compound; space group; system; functional; remark; result
bare Mo(110); -; "surface Mo atom (bonded to 10 Mo, and to Cl of the adsorbate; level with the adsorbate-free surface's top heavy atom; one of 3 alike) beside the adsorbed product of the step SiH2Cl2 → SiH2Cl* + Cl*, coverage 0.89 per nm²"; r²SCAN+rVV10; the product may have lower forms; "minimum Mo–Mo bond length 2.67 angstrom; longest Mo–Mo bond 3.15 angstrom; molybdenum–chlorine bond distance to the adsorbate 2.57 angstrom"
Pt; Fm-3m; interstitial F, under 1 bar of F2, if no compound forms; r²SCAN+rVV10 on rescaled r²SCAN geometries; "not checked against measurements; run without spin, though r2SCAN would give the crystal moments"; "base-10 logarithm of the solid solubility of fluorine at 100 °C in atoms per matrix atom -36.0; base-10 logarithm of the solid solubility of fluorine at 400 °C in atoms per matrix atom -21.7; base-10 logarithm of the solid solubility of fluorine at 800 °C in atoms per matrix atom -15.0"
SiF4 adsorbed on hydroxylated anatase TiO2(001), with 4.7 terminal OH per nm²; -; coverage 0.78 per nm², intact; ωB97M-V//r²SCAN+rVV10; "not checked against measurements; distant slab atoms move, so it may depend on the cell's size; the real surface's reconstruction is left out"; E_ads (negative for stable adsorption) -1.16 eV
an O vacancy near the interface of amorphous Al2O3 on amorphous InGaZnO4; -; 2.4 Å into the amorphous InGaZnO4 from interface 1, total charge +1, reaction: H in the O vacancy → the vacancy + H on a nearby anion; HSE; "one path at one site in one model; the reactants have a lower arrangement; not checked against measurements"; E_TS − E_IS 1.33 eV
(2×1) Si(001) with H termination everywhere else; -; "band of the Si-H stretch of SiH bonded to Cl and two Si (one mode per cell) at the reacting site before the step Cl* + H* → HCl(g) (with one atom from each of two neighbouring top atoms that aren't dimerised (SiH-Cl and SiH-H); each site atom also has an outer H), cell covering 2.4 square nanometres"; r²SCAN+rVV10; "not checked against measurements; this method's intensities are noisy on Si and Ge, and weak ones by twofold or more"; infrared intensity per cell for polarization perpendicular to the surface 0.8 km/mol
surface reaction CH2C(C)C(C)CH_ads → CH2CC_ads + CHCC_ads over Ru(10-11); -; -; RPBE//rev-vdW-DF2; not checked against measurements; ΔE of reaction with adsorbates at infinite separation -0.28 eV
amorphous 3:1:1 indium-gallium-zinc oxide; -; "Ga atom (bonded to 4 O; 3.53 Å from the defect) at interstitial H (charge +1; as a hydroxyl; nearest metals Zn at 2.5 Å, In at 2.7 Å, Zn at 2.7 Å, In at 2.8 Å and Zn at 2.8 Å)"; r²SCAN; "not checked against measurements; a learned potential made the glass; without the cell's charged background, about 0.2 eV higher per unit of positive charge; with the core hole its sign may differ"; "initial-state contribution to the Ga 1s binding energy shift from the average over Ga atoms in the defect-free film 0.04 eV; Ga 1s binding energy shift in the initial-state approximation, relative to the same atom without the defect -0.07 eV"
InGaZnO4 (amorphous, 6.9 surface OH per nm²); -; Si atom (bonded to 3 H and N, and to O of the surface) of intact adsorbed trisilylamine, θ = 0.86 nm⁻²; r²SCAN ΔSCF on r²SCAN+rVV10 geometries; "its lab check passed, but had no case like this; one small patch, and a learned potential made the glass; the surface is metastable, as it has a lower form; at best metastable, as a reacted form is lower"; BE(Si 2p3/2) relative to E_vac of the surface prior to adsorption (single-line experimental calibration) 105.77 eV
amorphous SiO2 with a surface fluorine density of 4.1 nm⁻²; -; "C atom (bonded to H and 2 C; one of 3 alike) of intact adsorbed pyridine, θ = 0.69 nm⁻²"; r²SCAN ΔSCF on r²SCAN+rVV10 geometries; "not checked against measurements; one small patch, and a learned potential made the glass; the surface is metastable, as it has a lower form"; "core-level C 1s binding-energy shift (relative to C bonded to H and 2 C in gaseous pyridine, 1.39 and 1.39 Å from its heavy neighbours) 0.93 eV; initial-state part of the C 1s shift (relative to C bonded to H and 2 C in gaseous pyridine, 1.39 and 1.39 Å from its heavy neighbours) 1.61 eV; final-state (screening) part of the C 1s shift (relative to C bonded to H and 2 C in gaseous pyridine, 1.39 and 1.39 Å from its heavy neighbours) -0.68 eV"
hydroxylated monoclinic HfO2(001), with 7.6 bridging OH per nm²; -; reaction O-H* + ZnEt2 → O-ZnEt* + C2H6 (first ligand exchange), 1.06 nm² cell; rev-vdW-DF2//r²SCAN+rVV10; not checked against measurements; "precursor-state adsorption energy before reaction (negative = bound) -0.80 eV; E_rxn (separated products vs. separated reactants) -1.78 eV; energy change from separated reactants to products still adsorbed on the surface -2.07 eV; desorption energy E_des (gaseous product) 0.29 eV"
reactant complex of the gas-phase reaction Ru(dmbd)(CO)2 + cyclo[NHSiH2NHSiH2] → RuH(cyclo[NSiH2NHSiH2])(dmbd)(CO)2; -; "singlet; second reactant: a molecular model of a silazane ring of two Si; surface modeled: silicon nitride; dmbd: 2,3-dimethylbutadiene"; ωB97X-D3(BJ); a structure keeps a stray imaginary mode; S_rel (298 K, 1 bar, separated reactants as zero) -196.7 J/(mol K)
third intermediate in the aqueous cleavage of the Ge-O bond of GeF3-OSiH3 (a cluster model of SiGe's oxide) by F⁻; -; "3 further explicit waters, etchant at 1 mol/L, associative path; at this point: adduct"; ωB97M-V/SMD//B3LYP-D4; -; "Ge(central)–O(leaving) Wiberg index 0.37; IAO atomic charge at the Ge centre 1.84 e; IAO charge on the leaving O -0.84 e"
otherwise H-covered InN(0001); -; "reaction NH2* + H* → NH* + H2(g) (elimination from an adsorbed fragment; the group's H leaves with the other site's H) at two neighbouring top atoms (In-NH2 and In-H), H on three top atoms in four, 1.30 nm² cell"; transition-state theory on rev-vdW-DF2//r²SCAN+rVV10; "not checked against measurements; the surface rearranged as it relaxed"; "base-10 logarithm of the barrier-crossing rate constant in s⁻¹ at 400 °C 1.3; base-10 logarithm of the barrier-crossing rate constant in s⁻¹ at 550 °C 3.5; base-10 logarithm of the barrier-crossing rate constant in s⁻¹ at 700 °C 5.0"
bare W(110); -; "reaction HfCp(OMe)3 → C8H13HfO3* + H* (by C-H scission; HfCp(OMe)3 = (cyclopentadienyl)trimethoxohafnium) at a full inhibitor layer of (dimethylamino)trimethylsilane (bound by SiMe3(NMe2) → SiC5H14N* + ½ H2; 2.0 per nm²), less one molecule per cell,, 1.48 nm² cell"; rev-vdW-DF2//r²SCAN+rVV10; "not checked against measurements; other bonds change too"; energy of the adsorbed products relative to the separated reactants -4.11 eV
Cu4O3 (copper oxide); Fddd; -; rev-vdW-DF2; open d shells are described poorly without a U; "ω_max (no LO–TO splitting) 630 cm^-1; phonon zero-point energy 0.053 eV per atom; molar vibrational entropy at 298 K (per mole of formula units) 183.5 J/(mol K)"
AlBr2Cl adsorbed on Al-terminated γ-TiAl(110); -; -; rev-vdW-DF2; this method missed its lab check on binding energies; "free energy of adsorption with harmonic vibrational contributions at 200 °C and 10 Pa -0.76 eV; free energy of adsorption with harmonic vibrational contributions at 300 °C and 10 Pa -0.50 eV; free energy of adsorption with harmonic vibrational contributions at 400 °C and 10 Pa -0.24 eV"